Computed values

According to G0W0@ωB97X-D3(BJ)//ωB97X-D3(BJ), gaseous 2-C4F8 (name: (E)-octafluoro-2-butene) (remark: not checked against measurements) has an electron binding energy of occupied level 11, numbered downward from the highest with degenerate levels taken together of 20.8 eV, an electron binding energy of occupied level 12, numbered downward from the highest with degenerate levels taken together of 21.0 eV, an electron binding energy of occupied level 13, numbered downward from the highest with degenerate levels taken together of 21.4 eV, an electron binding energy of occupied level 14, numbered downward from the highest with degenerate levels taken together of 22.7 eV, an electron binding energy of occupied level 15, numbered downward from the highest with degenerate levels taken together of 24.1 eV and an electron binding energy of occupied level 16, numbered downward from the highest with degenerate levels taken together of 25.6 eV.